Relaxed structures from a DFT study of P on As's site at the As core of the 90° Shockley partial in GaAs (F-43m)

They can include metastable forms and reference structures, such as a clean host or a free molecule. Learned potentials proposed many of the starting structures, and made any amorphous part.

The defect in the dipole's cell (As287Ga288P, charge +2), relaxed in r2SCAN:
576
Lattice="19.6274 -19.6999 0.0151 21.968 19.6999 -0.0305 0 0 16.0337" pbc="T T T"
Ga 22.724 -15.987 0.009
As 15.68 -13.531 0.008
As 22.623 -13.534 0.006
Ga 18 -12.707 0.009
As 10.981 -10.258 0.02
As 17.969 -10.248 0.007
As 24.878 -10.233 0.001
Ga 20.288 -9.431 0.005
As 20.324 -6.972 0.006
As 27.202 -6.987 0.001
Ga 22.642 -6.151 0.003
Ga 29.507 -6.198 0.019
Ga 8.6 -6.129 0.015
Ga 15.702 -6.145 0.002
As 8.509 -3.665 0.017
As 15.825 -3.686 0
As 22.769 -3.691 -0.002
As 29.559 -3.743 -0.003
Ga 3.813 -2.873 0.009
Ga 18.187 -2.871 0.004
As 18.522 -0.425 0.003
Ga 1.113 0.423 0.007
As 35.447 2.824 -0.001
As 21.141 2.873 -0.004
As 14.351 3.003 -0.004
Ga 23.474 3.709 -0.007
Ga 37.757 3.712 -0.016
Ga 16.642 3.755 -0.002
As 30.602 6.098 0.027
As 16.709 6.188 0.006
As 23.583 6.163 -0.003
Ga 19.005 6.993 -0.002
Ga 25.914 6.973 0.001
Ga 32.938 6.952 -0.003
As 12.129 9.423 -0.015
As 19.024 9.439 0.002
As 25.949 9.435 -0.003
Ga 14.429 10.208 0.026
Ga 21.322 10.264 -0.007
Ga 28.275 10.253 0.008
As 21.283 12.72 -0.012
As 28.25 12.721 -0.008
Ga 16.688 13.465 -0.012
Ga 23.586 13.54 -0.015
As 23.475 15.998 -0.026
Ga 18.844 16.797 -0.026
As 3.466 -0.417 0.059
Ga 7.895 0.426 0.069
Ga 30.587 3.612 0.08
As 14.403 12.646 0.068
Ga 31.87 -3.021 0.212
Ga 13.898 0.62 0.246
As 32.43 -0.63 0.722
Ga 11.622 0.619 1.333
As 34.725 -0.62 1.736
Ga 12.176 -6.065 1.947
As 12.236 -3.576 1.863
As 28.788 -0.479 1.946
Ga 24.325 0.426 1.931
As 10.965 2.937 1.903
As 16.985 -16.816 2.006
Ga 19.288 -15.981 2.011
As 19.17 -13.53 2.01
As 26.043 -13.501 1.991
Ga 14.471 -12.746 2.014
Ga 21.473 -12.709 2.008
As 14.467 -10.263 2.009
As 21.438 -10.256 2.007
As 28.306 -10.255 1.993
Ga 30.614 -9.503 2.003
Ga 9.817 -9.401 2.028
Ga 16.801 -9.435 2.014
Ga 23.74 -9.43 2.008
As 30.604 -7.078 2.01
As 16.841 -6.966 2.019
As 23.768 -6.979 2.006
As 9.829 -6.907 2.015
Ga 19.178 -6.154 2.012
Ga 26.073 -6.175 2.002
As 5.024 -3.676 2.022
As 19.307 -3.692 2.016
As 26.165 -3.718 1.999
Ga 35.104 -3.038 2.005
Ga 21.647 -2.859 2
Ga 28.468 -2.935 2.006
Ga 14.674 -2.823 1.984
As 21.967 -0.411 1.983
Ga 17.484 0.429 2.023
Ga 39.28 0.433 1.964
As 4.237 2.875 1.998
As 17.713 2.879 2.005
As 24.636 2.872 1.986
Ga 34.156 3.571 2.005
Ga 20.023 3.705 2.003
Ga 27.011 3.665 1.995
Ga 6.488 3.764 1.962
Ga 13.211 3.829 1.977
As 27.089 6.134 1.998
As 34.102 6.071 1.992
As 13.267 6.245 2.003
As 20.128 6.158 2.003
Ga 29.437 6.936 2.038
Ga 8.7 7.017 1.951
Ga 15.575 6.988 2.011
Ga 22.438 6.988 2.002
As 15.58 9.422 2.026
As 22.473 9.446 2
As 29.463 9.425 2.012
Ga 17.872 10.242 2.007
Ga 24.789 10.266 2
As 17.832 12.689 2.004
As 24.762 12.729 1.993
Ga 20.118 13.523 1.994
Ga 27.08 13.559 1.998
As 20.004 15.978 1.978
Ga 22.286 16.813 1.976
As 21.974 19.272 1.976
Ga 32.89 -6.303 2.115
Ga 7.344 -2.81 2.059
As 15.178 -0.403 2.066
Ga 4.637 0.431 2.056
As 31.709 2.768 2.134
As 32.852 -3.873 2.238
As 7.026 -0.353 2.198
Ga 31.033 0.394 2.45
As 11.758 -0.369 3.67
Ga 11.171 -2.769 3.918
As 38.083 -0.43 3.907
Ga 27.644 0.402 3.903
Ga 35.695 0.415 3.873
Ga 9.856 3.814 3.936
As 9.845 6.24 3.949
As 20.439 -16.822 4.014
Ga 22.726 -15.985 4.015
As 15.677 -13.543 4.013
As 22.616 -13.538 4.013
Ga 17.998 -12.716 4.012
Ga 24.905 -12.715 4.008
As 10.982 -10.267 4.025
As 17.971 -10.258 4.013
As 24.864 -10.271 4.009
Ga 27.159 -9.475 4.001
Ga 13.305 -9.395 4.005
Ga 20.289 -9.439 4.011
As 20.327 -6.981 4.011
As 27.157 -7.043 4.007
As 13.325 -6.903 3.985
Ga 29.466 -6.332 4.013
Ga 22.641 -6.153 4.009
Ga 15.681 -6.115 4.02
Ga 8.672 -6.022 4.025
As 29.456 -3.918 4.003
As 36.237 -3.768 4.029
As 22.759 -3.698 4.005
As 15.778 -3.646 4.031
As 8.694 -3.509 4.028
Ga 3.787 -2.886 4.016
Ga 18.162 -2.853 4.017
Ga 25.074 -2.876 4.001
As 3.454 -0.428 4.015
As 25.342 -0.423 3.973
Ga 1.129 0.427 3.992
Ga 20.865 0.425 4.016
As 28.149 2.824 4.023
As 14.289 2.888 3.965
As 21.152 2.874 4.003
As 35.419 2.856 3.992
As 7.573 2.993 3.987
Ga 16.588 3.697 4.005
Ga 23.488 3.703 3.994
Ga 37.756 3.7 3.974
As 16.682 6.147 4.014
As 23.596 6.164 4
Ga 32.941 6.939 4.006
Ga 12.137 7.025 4.007
Ga 18.984 6.967 4.006
Ga 25.928 6.981 4.001
As 12.127 9.448 4.012
As 19.012 9.418 4.007
As 25.97 9.452 3.999
Ga 14.439 10.197 4.039
Ga 21.311 10.251 4.004
Ga 28.301 10.29 4.008
As 21.273 12.707 3.998
As 28.306 12.777 3.996
Ga 16.689 13.482 4.017
Ga 23.575 13.529 3.994
As 23.456 15.986 3.983
Ga 18.852 16.817 3.977
As 18.507 -0.407 4.065
Ga 14.06 0.424 4.059
Ga 30.571 3.608 4.129
As 30.597 6.093 4.07
As 14.423 12.624 4.078
Ga 31.667 -3.045 4.241
Ga 8.051 0.609 4.261
As 31.152 -0.641 4.769
Ga 10.321 0.613 5.351
As 28.85 -0.625 5.763
As 34.781 -0.482 5.921
Ga 39.251 0.422 5.922
As 10.943 2.932 5.916
As 16.962 -16.824 6.013
Ga 19.272 -15.991 6.017
As 19.16 -13.538 6.02
As 26.043 -13.499 6.025
Ga 14.509 -12.704 6.017
Ga 21.466 -12.718 6.019
As 21.43 -10.264 6.018
As 28.308 -10.255 6.006
As 14.485 -10.235 6.006
Ga 30.61 -9.479 6.033
Ga 9.818 -9.405 6.029
Ga 16.816 -9.424 6.015
Ga 23.731 -9.441 6.012
As 30.603 -7.051 6.04
As 16.854 -6.963 6.011
As 23.755 -6.992 6.015
As 9.829 -6.911 6.027
Ga 19.187 -6.151 6.014
Ga 26.06 -6.204 6.014
Ga 12.174 -6.065 6.008
As 26.126 -3.758 6.014
As 5.002 -3.702 6.012
As 19.316 -3.694 6.012
As 12.227 -3.572 6.004
Ga 28.425 -3.028 5.996
Ga 21.655 -2.864 6.014
Ga 35.078 -2.945 6.016
Ga 7.315 -2.833 6.013
As 21.974 -0.416 6.016
Ga 4.485 0.435 6.039
Ga 24.299 0.438 5.997
As 4.233 2.886 6.006
As 17.697 2.87 6.012
As 24.618 2.881 6.008
Ga 13.233 3.733 5.976
Ga 20.017 3.694 6.005
Ga 26.978 3.69 6.003
Ga 34.237 3.688 6.035
Ga 6.498 3.765 6.018
As 34.156 6.15 6.009
As 13.255 6.177 5.998
As 20.124 6.151 6.009
As 27.078 6.152 6.013
Ga 8.706 7.011 5.969
Ga 15.556 6.967 6.02
Ga 22.437 6.977 6.004
Ga 29.421 6.965 6.047
As 15.574 9.405 6.04
As 22.471 9.436 6.005
As 29.457 9.443 6.02
Ga 17.87 10.224 6.012
Ga 24.787 10.253 6.003
As 17.84 12.669 6.009
As 24.754 12.715 5.997
Ga 20.118 13.529 6
Ga 27.071 13.538 5.995
As 20.004 15.987 5.987
Ga 22.288 16.823 5.987
As 21.98 19.283 5.959
Ga 32.899 -6.29 6.092
Ga 14.639 -2.794 6.057
As 6.781 -0.412 6.098
Ga 17.332 0.428 6.067
As 31.91 2.821 6.148
As 32.866 -3.857 6.17
As 14.933 -0.341 6.195
Ga 32.554 0.441 6.456
As 10.19 -0.398 7.675
Ga 10.828 -2.796 7.919
As 25.502 -0.422 7.939
Ga 27.9 0.404 7.905
Ga 35.934 0.39 7.878
Ga 9.871 3.783 7.934
As 20.435 -16.823 8.022
Ga 22.724 -15.987 8.025
As 15.68 -13.531 8.025
As 22.623 -13.534 8.023
Ga 18 -12.707 8.027
Ga 24.904 -12.673 8.017
As 10.981 -10.258 8.037
As 17.97 -10.248 8.024
As 24.878 -10.233 8.018
Ga 13.313 -9.422 8.014
Ga 20.289 -9.431 8.023
Ga 27.181 -9.432 8.009
As 20.325 -6.972 8.023
As 27.202 -6.987 8.02
As 13.353 -6.946 7.992
Ga 22.643 -6.15 8.021
Ga 29.507 -6.198 8.037
Ga 8.6 -6.129 8.031
Ga 15.702 -6.145 8.018
As 36.222 -3.794 8.007
As 8.509 -3.665 8.033
As 15.826 -3.685 8.016
As 22.771 -3.69 8.023
As 29.56 -3.743 8.047
Ga 3.813 -2.873 8.026
Ga 18.187 -2.871 8.02
Ga 25.096 -2.864 8.019
As 18.522 -0.425 8.019
As 38.232 -0.438 7.961
Ga 1.113 0.423 8.024
Ga 20.849 0.427 8.003
As 28.187 2.845 7.986
As 35.448 2.824 8.017
As 7.625 2.892 8.001
As 21.141 2.874 8.013
As 14.351 3.003 8.013
Ga 23.475 3.709 8.01
Ga 37.758 3.712 8.001
Ga 16.642 3.755 8.014
As 30.602 6.1 8.045
As 9.839 6.213 7.968
As 16.709 6.188 8.023
As 23.583 6.163 8.014
Ga 12.136 6.993 8.001
Ga 19.005 6.993 8.014
Ga 25.914 6.973 8.017
Ga 32.939 6.952 8.014
As 12.129 9.423 8.013
As 19.024 9.439 8.019
As 25.949 9.435 8.013
Ga 14.429 10.208 8.044
Ga 21.322 10.264 8.009
Ga 28.275 10.254 8.025
As 21.283 12.72 8.005
As 28.25 12.722 8.009
Ga 16.688 13.465 8.007
Ga 23.586 13.54 8.002
As 23.476 15.999 7.991
Ga 18.846 16.797 7.995
As 3.465 -0.417 8.077
Ga 7.896 0.426 8.085
Ga 30.587 3.614 8.1
As 14.404 12.645 8.085
Ga 31.872 -3.018 8.23
Ga 13.898 0.62 8.262
As 32.432 -0.627 8.738
Ga 11.622 0.619 9.351
As 34.725 -0.618 9.753
As 12.235 -3.576 9.879
Ga 24.324 0.427 9.95
As 10.965 2.937 9.921
As 16.986 -16.816 10.024
Ga 19.288 -15.98 10.028
As 19.171 -13.53 10.027
As 26.044 -13.499 10.008
Ga 14.471 -12.746 10.031
Ga 21.474 -12.708 10.025
As 14.466 -10.263 10.025
As 21.44 -10.255 10.024
As 28.306 -10.252 10.01
Ga 30.61 -9.489 10.028
Ga 9.817 -9.401 10.045
Ga 16.801 -9.435 10.031
Ga 23.741 -9.429 10.025
As 30.598 -7.06 10.038
As 16.84 -6.966 10.036
As 23.769 -6.979 10.024
As 9.829 -6.907 10.032
Ga 19.177 -6.154 10.029
Ga 26.073 -6.173 10.022
Ga 12.176 -6.065 9.964
As 5.024 -3.676 10.039
As 19.304 -3.692 10.034
As 26.18 -3.719 10.027
Ga 35.096 -3.037 10.029
Ga 21.643 -2.859 10.02
Ga 14.672 -2.824 10
As 28.793 -0.497 9.974
As 21.966 -0.41 10
Ga 17.484 0.43 10.04
Ga 39.28 0.434 9.981
As 4.238 2.876 10.015
As 17.713 2.879 10.021
As 24.635 2.873 10.003
Ga 34.156 3.571 10.022
Ga 20.023 3.705 10.019
Ga 27.01 3.667 10.013
Ga 6.489 3.766 9.979
Ga 13.212 3.827 9.995
As 27.088 6.136 10.016
As 34.102 6.071 10.01
As 13.268 6.243 10.023
As 20.128 6.158 10.019
Ga 8.701 7.019 9.968
Ga 15.576 6.988 10.029
Ga 22.438 6.988 10.018
As 15.581 9.422 10.043
As 22.473 9.446 10.016
As 29.463 9.426 10.029
Ga 17.873 10.241 10.024
Ga 24.789 10.267 10.016
As 17.833 12.688 10.022
As 24.762 12.729 10.01
Ga 20.119 13.523 10.011
Ga 27.08 13.559 10.015
As 20.006 15.978 9.998
Ga 22.288 16.814 9.994
As 21.974 19.273 9.993
Ga 32.889 -6.301 10.13
Ga 28.498 -2.964 10.086
Ga 7.345 -2.81 10.076
As 15.178 -0.404 10.083
Ga 4.637 0.432 10.073
Ga 29.437 6.937 10.055
As 7.027 -0.353 10.215
As 31.709 2.767 10.152
As 32.84 -3.872 10.261
Ga 31.033 0.392 10.469
As 11.758 -0.369 11.688
Ga 11.17 -2.77 11.935
As 38.082 -0.43 11.924
Ga 27.643 0.402 11.917
Ga 35.694 0.416 11.89
As 20.441 -16.82 12.031
Ga 22.729 -15.982 12.032
As 15.677 -13.542 12.03
As 22.619 -13.534 12.03
Ga 17.998 -12.716 12.029
Ga 24.909 -12.708 12.025
As 10.982 -10.268 12.042
As 17.971 -10.258 12.03
As 24.872 -10.262 12.026
Ga 27.169 -9.461 12.018
Ga 13.304 -9.395 12.022
Ga 20.289 -9.439 12.028
As 20.326 -6.981 12.028
As 27.172 -7.025 12.025
As 13.324 -6.904 12.002
Ga 29.467 -6.253 12.031
Ga 22.639 -6.153 12.025
Ga 15.68 -6.116 12.037
Ga 8.672 -6.022 12.042
P 29.466 -3.906 12.027
As 36.236 -3.769 12.046
As 22.757 -3.698 12.022
As 15.775 -3.646 12.048
As 8.694 -3.509 12.044
Ga 3.788 -2.885 12.032
Ga 18.158 -2.852 12.034
Ga 25.072 -2.879 12.017
As 3.455 -0.427 12.032
As 25.342 -0.425 11.99
Ga 1.13 0.428 12.009
Ga 20.863 0.426 12.032
As 28.148 2.824 12.039
As 14.29 2.886 11.982
As 21.151 2.874 12.019
As 35.419 2.857 12.009
As 7.574 2.994 12.004
Ga 16.588 3.697 12.022
Ga 23.487 3.705 12.011
Ga 37.757 3.701 11.991
Ga 9.857 3.815 11.952
As 16.683 6.147 12.031
As 9.845 6.24 11.966
As 23.595 6.165 12.016
Ga 32.94 6.938 12.023
Ga 12.137 7.026 12.024
Ga 18.985 6.967 12.023
Ga 25.927 6.983 12.017
As 19.013 9.417 12.024
As 12.128 9.451 12.028
As 25.97 9.454 12.016
Ga 21.312 10.251 12.021
Ga 28.301 10.291 12.025
As 21.274 12.707 12.015
As 28.306 12.778 12.013
Ga 16.689 13.48 12.034
Ga 23.576 13.529 12.011
As 23.458 15.986 12.001
Ga 18.851 16.818 11.993
As 18.505 -0.407 12.081
Ga 14.06 0.423 12.077
Ga 30.569 3.607 12.146
As 30.596 6.093 12.087
Ga 14.44 10.198 12.055
As 14.421 12.626 12.095
Ga 31.618 -3.068 12.254
Ga 8.051 0.61 12.277
As 31.144 -0.653 12.783
Ga 10.322 0.613 13.37
As 28.848 -0.636 13.771
As 34.779 -0.482 13.938
Ga 39.251 0.422 13.939
As 10.944 2.932 13.933
As 16.962 -16.824 14.03
Ga 19.272 -15.991 14.034
As 19.16 -13.538 14.037
As 26.044 -13.497 14.041
Ga 14.507 -12.705 14.034
Ga 21.466 -12.718 14.036
As 21.431 -10.264 14.035
As 28.308 -10.252 14.022
As 14.484 -10.237 14.023
Ga 30.606 -9.467 14.042
Ga 9.818 -9.405 14.046
Ga 16.815 -9.425 14.032
Ga 23.732 -9.441 14.028
As 16.852 -6.964 14.028
As 23.754 -6.993 14.031
As 30.598 -7.035 14.046
As 9.829 -6.911 14.044
Ga 19.186 -6.152 14.03
Ga 26.058 -6.204 14.028
Ga 12.173 -6.065 14.025
As 26.139 -3.76 14.021
As 5.003 -3.702 14.029
As 19.312 -3.695 14.028
As 12.227 -3.572 14.022
Ga 28.447 -3.051 13.956
Ga 21.649 -2.864 14.028
Ga 35.068 -2.946 14.025
Ga 7.315 -2.834 14.03
As 21.972 -0.416 14.032
Ga 24.296 0.439 14.011
As 4.234 2.887 14.023
As 17.697 2.869 14.029
As 24.616 2.882 14.024
Ga 13.234 3.732 13.992
Ga 20.017 3.694 14.022
Ga 26.976 3.694 14.016
Ga 6.499 3.767 14.035
As 34.154 6.147 14.026
As 13.256 6.175 14.012
As 20.124 6.151 14.026
As 27.077 6.155 14.029
Ga 8.707 7.013 13.985
Ga 15.557 6.967 14.036
Ga 22.437 6.977 14.021
As 22.471 9.436 14.022
As 29.457 9.443 14.037
Ga 17.871 10.223 14.028
Ga 24.787 10.254 14.02
As 17.84 12.668 14.025
As 24.754 12.715 14.014
Ga 20.118 13.528 14.016
Ga 27.071 13.538 14.012
As 20.006 15.987 14.002
Ga 22.289 16.823 14.003
As 21.98 19.284 13.975
Ga 32.898 -6.289 14.11
Ga 14.638 -2.794 14.074
As 6.781 -0.412 14.114
Ga 4.485 0.436 14.055
Ga 17.332 0.428 14.085
Ga 34.234 3.685 14.051
Ga 29.421 6.965 14.063
As 15.575 9.406 14.056
As 32.852 -3.857 14.178
As 14.933 -0.341 14.213
As 31.908 2.814 14.162
Ga 32.55 0.431 14.47
As 10.19 -0.398 15.693
Ga 10.828 -2.796 15.936
Ga 27.894 0.408 15.91
Ga 35.932 0.39 15.894
As 20.435 -16.823 16.039
Ga 24.904 -12.674 16.034
Ga 13.313 -9.422 16.031
Ga 27.181 -9.433 16.026
As 13.353 -6.946 16.009
As 36.22 -3.794 16.014
Ga 25.093 -2.865 16.022
As 25.499 -0.422 15.952
As 38.23 -0.438 15.977
Ga 20.849 0.427 16.02
As 28.185 2.848 15.995
As 7.625 2.892 16.018
Ga 9.871 3.783 15.95
As 9.839 6.213 15.984
Ga 12.136 6.993 16.012
